DFT results

WZ Al$_{0.67}$Sc$_{0.33}$N(0001) between (0001)-oriented ruthenium plates with no voltage across them, 8 cation planes thick, ordered alloy with zigzag chains of the rarer cation, hcp Ru strained to fit the film, abrupt single-domain model, with 1/3 N removed for each outermost cation at its top interface, polarized toward the top interface, at the interface that the polarization points toward by r2SCAN+rVV10 (remark: not checked against measurements) → 2D density of Al(film)···Ru(electrode) close contacts 21.7 per nm², shortest Al(film)–Ru(electrode) distance 2.43 Å, mean interfacial bond length between film Al and electrode Ru 2.79 Å, 2D density of Sc(film)···Ru(electrode) close contacts 15.7 per nm², shortest Sc(film)–Ru(electrode) distance 2.56 Å, mean interfacial bond length between film Sc and electrode Ru 3.18 Å
WZ AlN(0001) between (0001)-oriented ruthenium plates with no voltage across them, 8 cation planes thick, hcp Ru strained to fit the film, abrupt single-domain model, with 1/3 N removed for each outermost cation at its top interface, polarized away from the top interface, at the interface that the polarization points toward by r2SCAN+rVV10 (remark: not checked against measurements) → 2D density of Al(film)···Ru(electrode) close contacts 24.0 per nm², shortest Al(film)–Ru(electrode) distance 2.60 Å, mean interfacial bond length between film Al and electrode Ru 2.85 Å